Simulation summary

DFT-r2SCAN gives Li3AgH4Se2S2 in P2 (superlattice, 2/2 stacking) (remark: doubtful) a direction-averaged hole mass m_h (harmonic mean) of 1.543 m₀.

DFT-PBEsol gives CdHgMg4S2Te3Se in Cm (2 + 2 superlattice) a direction-averaged hole mass m_h (harmonic mean) of 0.241 m₀.

DFT-r2SCAN predicts that SrLi2O2 in I4_1/amd has a direction-averaged hole mass m_h (harmonic mean) of 1.697 m₀.

DFT-r2SCAN gives ScInN2 in P-421m (2 + 2 superlattice) (remark: doubtful) a direction-averaged hole mass m_h (harmonic mean) of 1.694 m₀.

DFT-r2SCAN predicts that ZnCd5SeSTe4 in P3m1 (superlattice, 2/2 stacking) has a direction-averaged hole mass m_h (harmonic mean) of 0.348 m₀.

DFT-PBEsol gives MgGeSbAs in I2_12_12_1 (superlattice, 3/3 stacking) a direction-averaged hole mass m_h (harmonic mean) of 0.089 m₀.

DFT-PBEsol predicts that wurtzite GaAs has a direction-averaged hole mass m_h (harmonic mean) of 0.080 m₀. Experimentally, GaAs (phase not stated) has a hole mass of 0.082 m_e (4 K).

DFT-r2SCAN predicts that Cu2AlGaO4 in P2/c (superlattice, 2/2 stacking) (remark: doubtful) has a direction-averaged hole mass m_h (harmonic mean) of 3.291 m₀.

DFT-r2SCAN gives scheelite-type CaSeO4 a direction-averaged hole mass m_h (harmonic mean) of 6.099 m₀.

r2SCAN-L gives Cs3RbSn4Sb4 in Cm a direction-averaged hole mass m_h (harmonic mean) of 0.286 m₀.

r2SCAN+D3(BJ) gives CsKCAs2 in C2/m (superlattice, 2/2 stacking) (remark: doubtful) a direction-averaged hole mass m_h (harmonic mean) of 1.068 m₀.

MS-PBEl predicts that CeSnO4 in P4/mmm (superlattice, 1/1 stacking) (remark: doubtful) has a direction-averaged hole mass m_h (harmonic mean) of 1.435 m₀.